Simulation summary

parallel bilayer WSi2N4 sliding AbBcBbA BcCaCcB → AbBcBbA CaAbAaC (sites lettered from the bottom, anions in capitals) (ε_biaxial = +2%, registry given bottom first, anions in caps) was studied in DFT-LDA (remark: the same calculation in r2SCAN+rVV10 missed its lab check), where its shear domain-wall width w from the Frenkel-Kontorova (FK) model equals 7.19 nm.